Compound, System, Method, Remark, Energy of the final state relative to the neutral passivated site alone and HF in the gas [eV]
dangling bond of N3≡Ga• type near the SiO₂ interface with both polar faces of GaN, "0.7 Å into the GaN from interface 1, the Ga face, (0001), of GaN against SiO2, total charge 0, reaction: among the atoms of Ga-H + HF, a step that breaks Ga-O and F-H and forms Ga-F and H-H", r2SCAN, one path at one site in one model; the H2 is bound to the site; an end point may not be fully relaxed; the path dips below its end; not checked against measurements, -0.88
"an As dangling bond (backed by one As, one Ga and one In) near the interface of Al2O3 on As-terminated In0.5Ga0.5As(001)", "1.4 Å into the In0.5Ga0.5As from interface 2, the lower As-terminated (001) face of In0.5Ga0.5As against Al2O3, total charge 0, reaction: among the atoms of As-H + HF, a step that breaks As-H, As-H and Al-F and forms As-F and H-H", HISS, one path at one site in one model; an end point may not be fully relaxed; the path dips below its end; not checked against measurements, 0.75